At the r2SCAN level, the alpha-cristobalite-like carbon dioxide(100) surface (slab thickness = 6.0 Å) shows an electron affinity of 3.53 eV.
At the r2SCAN level, a 2D form of CdI2-type platinum diselenide (number of layers: 3) (remark: doubtful) shows a density of states within about 0.2 eV of the Fermi level of 0.119 states/eV per atom.
According to PBEsol, Cd6Se2STe3 (No. 157) has a density of 5.670 g/cm³, a mean distance to the nearest neighbour of 2.633 Å, a lattice constant a of 7.640 Å, a lattice constant c of 7.225 Å, a mean distance from S to its 4 nearest neighbours of 2.564 Å and a mean distance from Se to its 4 nearest neighbours of 2.675 Å.
According to PBE, hafnium disilicide (HfSi2) (No. 70) has a density of states within about 0.2 eV of the Fermi level of 0.304 states/eV per atom.
According to PBE, Sn3Ge2Si4C3 (Cm) has a mean distance from Ge to its nearest neighbour of 2.064 Å and a mean distance from Sn to its nearest neighbour of 2.337 Å.
According to PBE, the WTaN2(11-20) surface (No. 187) (slab thickness = 5.8 Å) has a work function of 4.48 eV.
At the PBE level, the Mo2NbTi(010) surface (No. 44) (slab thickness = 6.6 Å) shows a density of states within about 0.2 eV of the Fermi level of 1.318 states/eV per atom.
According to PBE+SOC, a neutral Zr vacancy in ZrTi2N3 (P-3m1) (24-atom cell) has a density of states within about 0.4 eV of the Fermi level of 0.368 states/eV per atom.
According to HSE06@PBE, the (11-20) surface of CaBe2As2 (P-3m1) (7.7 Å film) has an electron affinity of 2.31 eV.
According to revPBE, the fluorite-type cobalt disilicide(111) surface (No. 225) (slab thickness = 15.3 Å) has a density of states within about 0.2 eV of the Fermi level of 0.466 states/eV per atom.
According to rev-vdW-DF2, ordered W0.5Mo0.5O3 (No. 6) (remark: doubtful) has a mean electron effective mass of 0.74 m_e.
At the PBE level, the Al2CuAg(11-20) surface (No. 187) (slab thickness = 8.5 Å) shows a work function of 4.13 eV.
At the r2SCAN level, the Al2CuCo(110) surface (No. 123) (slab thickness = 4.0 Å) shows a net magnetic moment of 0.31 μB/atom.
According to PBE+D3(BJ), I substituting for S in 2H-SnS2 (P-3m1) (under +1.6% of biaxial strain in the (0001) plane, 1 in 18) has a lattice constant a of 3.728 Å, a lattice constant c of 5.979 Å, a mean distance from the doped site to its 3 nearest neighbours of 3.002 Å and a change in volume per atom of 4.615 %.
At the PBEsol level, the CdPbTe2(11-20) surface (No. 166) (slab thickness = 4.4 Å) shows an electron affinity of 3.80 eV.
According to optB86b-vdW, iron monoaluminide (FeAl) (No. 221) has a net magnetic moment of 0.35 μB/atom.